| Formula | System | Method | Remark | Quadrupole coupling C_Q of ²H [MHz] | Field-gradient asymmetry η |
|---|---|---|---|---|---|
| amorphous In-Ga-Zn oxide (In:Ga:Zn = 1:4:1) | H atom (neighbours In at 1.77 Å (which has 4 O); nearest O at 2.40 and 2.43 Å; H at 2.25 Å) at an O vacancy holding two H (charge 0; as two H on metals; the missing O was bonded to 1 In, 1 Ga and 1 Zn; nearest metals Ga at 1.7 Å, Zn at 2.1 Å, In at 2.3 Å, Ga at 3.3 Å and Ga at 3.7 Å) | LAK on r2SCAN geometries | such values missed their lab check, which had only other elements; a learned potential made the glass | 0.054 | 0.19 |
| amorphous mixed oxide of indium, gallium and zinc in the atomic proportions 3:2:1 | H atom (neighbours In at 1.71 Å (which has 4 O); nearest O at 2.51 and 2.81 Å) at an O vacancy with one H 2.8 Å away (charge -1; as H on metal; the missing O was bonded to 4 In; the metals nearest to the vacant site are In at 1.7 Å, In at 2.0 Å, In at 2.2 Å, In at 2.4 Å and Ga at 3.4 Å) | LAK on r2SCAN geometries | such values missed their lab check, which had only other elements; a learned potential made the glass; it may ionize in a larger cell; metals trap two of the electrons, and in HSE06 such forms are almost never as stable as charge +1 | 0.065 | 0.02 |
| amorphous In-Zn-O with In:Zn = 1:3 | H atom (neighbours Zn at 1.67 Å (which has 3 O), Zn at 1.74 Å (2 O); nearest O at 2.88 and 2.91 Å) at an O vacancy holding two H (charge 0; as two H on metals; the missing O was bonded to 4 Zn; nearest metals Zn at 1.7 Å, Zn at 2.0 Å, Zn at 2.5 Å, Zn at 3.1 Å and Zn at 3.4 Å) | HSE06 on r2SCAN geometries | such values missed their lab check, which had only other elements; a learned potential made the glass; includes a lasting rearrangement of the glass | 0.046 | 0.85 |
| amorphous mixed oxide of indium, gallium and zinc in the atomic proportions 1:1:4 | H atom (neighbours Ga at 1.61 Å (which has 3 O), Ga at 1.89 Å (4 O); nearest O at 2.35 and 2.60 Å) at an O vacancy holding one H (charge +1; as H on metal; the missing O was bonded to 2 Ga and 2 Zn; nearest metals Ga at 1.8 Å, Ga at 1.9 Å, Zn at 2.5 Å, Zn at 2.7 Å and Zn at 3.3 Å) | LAK on r2SCAN geometries | such values missed their lab check, which had only other elements; a learned potential made the glass; includes a lasting rearrangement of the glass | 0.082 | 0.14 |
| amorphous In-Zn-O with In:Zn = 1:2 | H atom (neighbours Zn at 1.78 Å (which has 4 O), In at 1.86 Å (4 O), In at 2.33 Å (5 O); nearest O at 2.43 and 2.45 Å) at an O vacancy with one H 2.9 Å away (charge -1; as H on metal; the missing O was bonded to 1 In and 3 Zn; the metals nearest to the vacant site are Zn at 1.5 Å, Zn at 1.6 Å, Zn at 1.9 Å, In at 2.7 Å and In at 2.9 Å) | LAK on r2SCAN geometries | such values missed their lab check, which had only other elements; a learned potential made the glass; metals trap two of the electrons, and in HSE06 such forms are almost never as stable as charge +1 | -0.041 | 0.54 |
| amorphous In-Zn-O with In:Zn = 2:1 | H atom (neighbours In at 1.87 Å (which has 5 O), In at 2.31 Å (4 O); nearest O at 2.59 and 2.67 Å) at an O vacancy holding two H (charge 0; as two H on metals; the missing O was bonded to 3 In and 1 Zn; nearest metals In at 2.0 Å, In at 2.1 Å, In at 2.4 Å, Zn at 2.7 Å and In at 3.3 Å) | r2SCAN | such values missed their lab check, which had only other elements; a learned potential made the glass | 0.034 | 0.24 |
| amorphous In-Ga-O with In:Ga = 1:5 | H atom (neighbours Ga at 1.58 Å (which has 3 O), In at 2.17 Å (5 O); nearest O at 2.44 and 2.59 Å) at an O vacancy with one H 3.0 Å away (charge -1; as H on metal; the missing O was bonded to 3 Ga; the metals nearest to the vacant site are Ga at 1.4 Å, Ga at 1.7 Å, Ga at 2.2 Å, Ga at 3.5 Å and Ga at 3.5 Å) | LAK on r2SCAN geometries | such values missed their lab check, which had only other elements; a learned potential made the glass; metals trap two of the electrons, and in HSE06 such forms are almost never as stable as charge +1; includes a lasting rearrangement of the glass | 0.084 | 0.14 |
| amorphous In-Zn oxide (In:Zn = 5:1) | H atom (neighbours In at 1.80 Å (which has 4 O), In at 2.04 Å (5 O); nearest O at 2.51 and 2.78 Å) at an O vacancy holding two H (charge 0; as two H on metals; the missing O was bonded to 2 In and 1 Zn; nearest metals Zn at 2.0 Å, In at 2.2 Å, In at 2.5 Å, Zn at 2.7 Å and In at 3.5 Å) | HSE06 on r2SCAN geometries | such values missed their lab check, which had only other elements; a learned potential made the glass; includes a lasting rearrangement of the glass | 0.076 | 0.06 |
| amorphous mixed oxide of indium, gallium and zinc in the atomic proportions 4:1:1 | H atom (of a hydroxyl; nearest O at 0.985 and 1.81 Å; its O has In at 2.14 Å (which has 6 O), In at 2.21 Å (5 O)) at interstitial H (charge -1; as a hydroxyl; nearest metals In at 2.6 Å, In at 2.7 Å, In at 2.7 Å, In at 3.0 Å and In at 3.1 Å) | HSE06 on r2SCAN geometries | such values missed their lab check, which had only other elements; a learned potential made the glass; it may ionize in a larger cell; metals trap two of the electrons, and in HSE06 such forms are almost never as stable as charge +1 | 0.238 | 0.02 |
| amorphous mixed oxide of indium, gallium and zinc in the atomic proportions 2:1:3 | H atom (of a hydroxyl; nearest O at 1.004 and 1.56 Å; its O has Zn at 1.97 Å (which has 4 O), In at 2.14 Å (6 O)) at interstitial H (charge -1; as a hydroxyl; nearest metals Zn at 2.3 Å, In at 2.5 Å, Zn at 2.6 Å, In at 2.8 Å and In at 2.8 Å) | LAK on r2SCAN geometries | such values missed their lab check, which had only other elements; a learned potential made the glass; it may ionize in a larger cell; metals trap two of the electrons, and in HSE06 such forms are almost never as stable as charge +1 | 0.177 | 0.15 |
| amorphous mixed oxide of indium, gallium and zinc in the atomic proportions 5:1:3 | H atom (of a hydroxyl; nearest O at 0.998 and 1.68 Å; its O has In at 2.18 Å (which has 5 O), In at 2.20 Å (6 O), Zn at 2.38 Å (5 O)) at interstitial H (charge +1; as a hydroxyl; nearest metals Zn at 2.4 Å, Ga at 2.4 Å, In at 2.4 Å, In at 2.5 Å and Zn at 2.6 Å) | HSE06 on r2SCAN geometries | such values missed their lab check, which had only other elements; a learned potential made the glass | 0.193 | 0.07 |
| amorphous Ga-Zn-O with Ga:Zn = 1:1 | H atom (neighbours Zn at 1.64 Å (which has 3 O), Ga at 1.77 Å (4 O); nearest O at 2.46 and 2.48 Å) at interstitial H (charge -1; as H on metal; nearest metals Zn at 1.6 Å, Ga at 1.8 Å, Zn at 2.4 Å, Ga at 3.0 Å and Zn at 3.1 Å) | HSE06 on r2SCAN geometries | such values missed their lab check, which had only other elements; a learned potential made the glass; usually not the lowest form at this charge | 0.056 | 0.51 |
| amorphous Ga-Zn-O with Ga:Zn = 5:1 | H atom (neighbours Ga at 1.68 Å (which has 4 O), Ga at 1.81 Å (4 O); nearest O at 2.44 and 2.45 Å) at interstitial H (charge -1; as H on metal; nearest metals Ga at 1.7 Å, Ga at 1.8 Å, Ga at 2.8 Å, Ga at 3.0 Å and Ga at 3.6 Å) | LAK on r2SCAN geometries | such values missed their lab check, which had only other elements; a learned potential made the glass; usually not the lowest form at this charge; includes a lasting rearrangement of the glass | 0.070 | 0.13 |
| amorphous mixed oxide of indium, gallium and zinc in the atomic proportions 1:1:2 | H atom (neighbours In at 1.73 Å (which has 5 O); nearest O at 2.55 and 2.68 Å) at an O vacancy holding two H (charge 0; as two H on metals; the missing O was bonded to 2 In and 2 Zn; nearest metals Zn at 1.8 Å, In at 2.2 Å, In at 2.4 Å, Zn at 2.6 Å and Ga at 3.3 Å) | HSE06 on r2SCAN geometries | such values missed their lab check, which had only other elements; a learned potential made the glass | 0.060 | 0.04 |
| amorphous mixed oxide of indium, gallium and zinc in the atomic proportions 3:1:1 | H atom (of a hydroxyl; nearest O at 0.986 and 1.82 Å; its O has In at 2.17 Å (which has 6 O), In at 2.23 Å (5 O)) at interstitial H (charge -1; as a hydroxyl; nearest metals In at 2.7 Å, In at 2.7 Å, In at 2.7 Å, In at 2.8 Å and Ga at 3.1 Å) | r2SCAN | such values missed their lab check, which had only other elements; a learned potential made the glass; metals trap two of the electrons, and in HSE06 such forms are almost never as stable as charge +1; includes a lasting rearrangement of the glass | 0.229 | 0.09 |
| amorphous mixed oxide of indium, gallium and zinc in the atomic proportions 2:3:1 | H atom (of a hydroxyl; nearest O at 0.972 and 1.97 Å; its O has Ga at 2.05 Å (which has 6 O), Ga at 2.12 Å (5 O), In at 2.25 Å (5 O)) at an O vacancy holding two H (charge +2; as one H on metal and a hydroxyl; the missing O was bonded to 2 In and 2 Ga; nearest metals Ga at 1.9 Å, Ga at 2.4 Å, In at 2.5 Å, In at 3.0 Å and In at 3.4 Å) | LAK on r2SCAN geometries | such values missed their lab check, which had only other elements; a learned potential made the glass | 0.269 | 0.04 |
| a-InGaZnO₄ model prepared by cooling at 270 K/ps | H atom (of a hydroxyl; nearest O at 0.984 and 1.76 Å; its O has Zn at 1.97 Å (which has 4 O), Zn at 2.06 Å (4 O), Ga at 2.10 Å (5 O)) at interstitial H (charge +1; as a hydroxyl; nearest metals Zn at 2.3 Å, Zn at 2.5 Å, Ga at 2.7 Å, Ga at 3.0 Å and In at 3.0 Å) | HSE06 on r2SCAN geometries | such values missed their lab check, which had only other elements; a learned potential made the glass | 0.237 | 0.05 |
| amorphous Ga-Zn-O with Ga:Zn = 2:1 | H atom (neighbours Ga at 1.68 Å (which has 3 O), Ga at 1.75 Å (4 O); nearest O at 2.67 and 2.71 Å) at an O vacancy holding two H (charge +2; as one H on metal and a hydroxyl; the missing O was bonded to 2 Ga and 1 Zn; nearest metals Ga at 1.8 Å, Ga at 1.9 Å, Zn at 3.2 Å, Ga at 3.4 Å and Ga at 3.5 Å) | HSE06 on r2SCAN geometries | such values missed their lab check, which had only other elements; a learned potential made the glass | 0.088 | 0.10 |
| amorphous In-Ga-O with In:Ga = 2:1 | H atom (of a hydroxyl; nearest O at 0.973 and 2.42 Å; its O has In at 2.21 Å (which has 6 O), In at 2.27 Å (5 O), In at 2.33 Å (5 O)) at interstitial H (charge -1; as a hydroxyl; nearest metals In at 2.6 Å, In at 2.6 Å, In at 2.8 Å, In at 2.9 Å and In at 3.3 Å) | r2SCAN | such values missed their lab check, which had only other elements; a learned potential made the glass; metals trap two of the electrons, and in HSE06 such forms are almost never as stable as charge +1 | 0.278 | 0.03 |
| amorphous Ga-Zn oxide (Ga:Zn = 1:2) | H atom (of a hydroxyl; nearest O at 0.981 and 2.02 Å; its O has Ga at 1.94 Å (which has 3 O), Zn at 2.10 Å (4 O), Zn at 2.12 Å (4 O)) at interstitial H (charge -1; as a hydroxyl; nearest metals Zn at 2.4 Å, Zn at 2.5 Å, Ga at 2.6 Å, Zn at 2.7 Å and Ga at 3.2 Å) | HSE06 on r2SCAN geometries | such values missed their lab check, which had only other elements; a learned potential made the glass; the structure isn't a minimum in HSE06; metals trap two of the electrons, and in HSE06 such forms are almost never as stable as charge +1; includes a lasting rearrangement of the glass | 0.251 | 0.02 |
| amorphous In-Zn oxide (In:Zn = 1:5) | H atom (neighbours Zn at 1.80 Å (which has 3 O), In at 1.91 Å (4 O); nearest O at 3.01 and 3.05 Å) at an O vacancy holding one H (charge +1; as H on metal; the missing O was bonded to 1 In and 3 Zn; nearest metals In at 2.0 Å, Zn at 2.1 Å, Zn at 2.3 Å, Zn at 3.1 Å and Zn at 3.2 Å) | r2SCAN | such values missed their lab check, which had only other elements; a learned potential made the glass | 0.034 | 0.85 |
| amorphous mixed oxide of indium, gallium and zinc in the atomic proportions 1:2:1 | H atom (of a hydroxyl; nearest O at 0.964 and 1.92 Å; its O has Ga at 2.09 Å (which has 5 O), In at 2.13 Å (6 O), In at 2.48 Å (5 O)) at interstitial H (charge -1; as a hydroxyl; nearest metals Ga at 2.3 Å, Ga at 2.4 Å, In at 2.5 Å, Ga at 2.6 Å and In at 2.9 Å) | r2SCAN | such values missed their lab check, which had only other elements; a learned potential made the glass; metals trap two of the electrons, and in HSE06 such forms are almost never as stable as charge +1; includes a lasting rearrangement of the glass | 0.296 | 0.04 |